Calculated properties

BaLiN (space group P4₂/mmc)
functional: QSGW with the vertex
band gap by QSGW with the vertex: 0.88 eV
least direct gap by QSGW with the vertex: 1.23 eV

SrCaSn (space group Pnma)
functional: QSGW with the vertex
band gap by QSGW with the vertex: 0.82 eV
least direct gap by QSGW with the vertex: 0.82 eV

HgCdO2 (space group C2/m)
functional: QSGW with the vertex
band gap by QSGW with the vertex: 2.56 eV
least direct gap by QSGW with the vertex: 2.57 eV

AuSbSr₂ (space group Fm-3m)
functional: QSGW with the vertex
band gap by QSGW with the vertex: 1.05 eV
least direct gap by QSGW with the vertex: 1.18 eV

ordered AgInSe₀.₅S₁.₅ (space group C2)
functional: QSGW with the vertex
band gap by QSGW with the vertex: 1.68 eV
least direct gap by QSGW with the vertex: 1.68 eV

Hf₃O₈Sn (space group P2)
functional: QSGW with the vertex
band gap by QSGW with the vertex: 6.88 eV
least direct gap by QSGW with the vertex: 6.88 eV